{"formula": "alpha-Al2O3", "case": "Pt(Al), charge +2, spin 1/2, about C1 symmetry, nucleus: Al with 6 O at 1.84 to 1.97 Å, 3.35 Å from the atom with the most spin", "xc": "DD-PBE0 on HSE06 geometries", "²⁷Al nuclear quadrupole coupling constant (NQCC) [MHz]": -2.07, "∫(ρ↑ − ρ↓) dV over the atom's Voronoi cell [electrons]": -0.003}
{"formula": "wurtzite AlN", "case": "Ca(Al)–C(N) complex, charge -1, spin 1/2, about C3v symmetry, nucleus: Al with 4 N at 1.90 to 1.93 Å, 2.67 Å from the atom with the most spin", "xc": "DD-PBE0 on HSE06 geometries", "²⁷Al nuclear quadrupole coupling constant (NQCC) [MHz]": 4.12, "∫(ρ↑ − ρ↓) dV over the atom's Voronoi cell [electrons]": 0.012}